First-principles data

| crystal | space group | method | maximum e33 over all directions [C/m2] | piezoelectric coefficient d33 maximized over crystal orientation [pC/N] | maximum shear piezoelectric coefficient d [pC/N] | magnitude of dh [pC/N] | largest longitudinal open-circuit electric field per unit uniaxial stress [mV m/N] | max. coupling kt² [%] |
|---|---|---|---|---|---|---|---|---|
| Nb4Co5As5 | I-4 | r²SCAN | 0.27 | 1.5 | 2.6 | 0.0 | 6.0 | 0.1 |
| LaBiCu2O2S2 | P4mm | r²SCAN | 1.72 | 28.3 | 70.5 | 5.9 | 74.5 | 7.0 |